crystal & system & method & remark & result \\
\hline
H-saturated Si(100)-2×1 (two H per dimer, one on each Si) & band of the bend of SiH bonded to three Si (2 modes per cell) at the reacting site before the step Si-H* + Si(nPr)(OMe)3 → Si-Si(nPr)(OMe)2* + MeOH, 1.2 nm² cell & DFT-PBEsol & - & harmonic vibrational frequency (intensity-weighted average) 582 cm⁻¹ \\
amorphous SiO2 with 4.1 OH per nm² & band of the rock of CH3 bonded to Si (the 2nd highest in wavenumber of 3 such; one mode per cell) at the reacting site before the step O-H* + O-SiMe2(NMe2)* → (O)2SiMe2* + HNMe2 (earlier: SiMe2(NMe2)2 binds at O-H and loses NMe2 as HNMe2), 1.5 nm² cell & rev-vdW-DF2 & such values missed their lab check in r2SCAN+rVV10; one small patch, and a learned potential made the glass & harm. freq. 728 cm⁻¹ \\